## ZrWN2 in R-3m, #166
MACE-MPA-0 (machine-learned potential) results
formation energy from the elements: -0.85 eV per atom

## ordered Sn0.5Si0.5ZrO4 in Cmm2, #35
r2SCAN+rVV10 results
formation energy from the elements: -2.98 eV per atom

## ordered Mg0.1Cd0.1Hg0.8Se in P3m1, #156
PBE results
remark: doubtful: it includes the strain energy of another functional's geometry
formation energy from the elements: -0.37 eV per atom

## GeSiO3 in Amm2, #38
r2SCAN results
remark: doubtful: it includes the strain energy of another functional's geometry
formation energy from the elements: -2.01 eV per atom

## Ni2InSb in P21, #4
PBEsol results
remark: doubtful: it includes the strain energy of another functional's geometry
formation energy from the elements: 0.06 eV per atom

## ordered Ta0.5Nb0.5Sb in Imm2, #44
PET-MAD-S 1.6 (machine-learned potential) results
formation energy from the elements: -0.08 eV per atom

## GeSc2Se2Te2 in Imm2, #44
PET-OMat-S (machine-learned potential) results
formation energy from the elements: -0.97 eV per atom

## ordered Na0.5Li0.5TaSe3 in Cmmm, #65
TPSS results
formation energy from the elements: -0.70 eV per atom

## CdZn2O3 in C2, #5
PBE results
formation energy from the elements: -1.27 eV per atom

## RbSrMnO3 in Cmce
PBE+U results
formation energy from the elements: -2.22 eV per atom

## Co4Cu3Al7 in P3m1, #156
MACE-MPA-0 (machine-learned potential) results
formation energy from the elements: -0.10 eV per atom

## CsAuAgCl3 in Ama2, #40
PBE+D4 results
formation energy from the elements: -0.89 eV per atom

## ordered SnSe0.25Te1.75 in Pm, #6
LDA results
remark: doubtful: it includes the strain energy of another functional's geometry
formation energy from the elements: -0.13 eV per atom

## ScCu2AlO4 in C2/m
MACE-MPA-0 (machine-learned potential) results
formation energy from the elements: -2.30 eV per atom

## FeNi in R-3m, #166
PW91 results
formation energy from the elements: -0.01 eV per atom

## RbCoW2O8 in C2/m, #12
PBE+U results
formation energy from the elements: -1.95 eV per atom

## Ge2Sc2O5 in P-3m1
LDA results
formation energy from the elements: -2.41 eV per atom

## ordered LiTa0.5Nb0.5O3 in C2, #5
SCAN results
remark: doubtful: it includes the strain energy of another functional's geometry
formation energy from the elements: -2.78 eV per atom

## ordered W0.5Mo0.5SSe in P3m1, #156
r2SCAN+rVV10 results
remark: doubtful: it includes the strain energy of another functional's geometry
formation energy from the elements: -0.83 eV per atom

## HfTiN2 in P4/mmm
LDA results
remark: doubtful: it includes the strain energy of another functional's geometry
formation energy from the elements: -2.10 eV per atom

## GeSi2C3 in P3m1, #156
SevenNet-l3i5 (machine-learned potential) results
formation energy from the elements: 0.13 eV per atom

## Cs2Mg2SbBi in P4mm, #99
PBEsol+D3 results
formation energy from the elements: -0.59 eV per atom

## Ta4NbN5 in P-6m2
PBEsol results
formation energy from the elements: -1.33 eV per atom

## Li3Ti3Co6Pd in P63/mmc
PBE results
formation energy from the elements: -0.08 eV per atom

## CaAl2HfO6 in R32
LDA results
remark: doubtful: it includes the strain energy of another functional's geometry
formation energy from the elements: -3.51 eV per atom

## Co2InSb in P21, #4
PBE results
formation energy from the elements: 0.24 eV per atom

## Cr3Si-type Mo3Pt
r2SCAN results
remark: doubtful: it includes the strain energy of another functional's geometry
formation energy from the elements: -0.10 eV per atom

## ordered HgS0.5Te0.5 in P3m1, #156
r2SCAN results
remark: doubtful
formation energy from the elements: -0.15 eV per atom

## Fe5Co4Pt in P4/mmm, #123
LDA results
formation energy from the elements: 0.00 eV per atom

## HgZn2O3 in C2, #5
PBE results
formation energy from the elements: -0.98 eV per atom

## ordered In0.6Al0.4P in R3m, #160
PBE results
formation energy from the elements: -0.36 eV per atom

## MgScGaO4 in R3m, #160
PBEsol results
formation energy from the elements: -2.79 eV per atom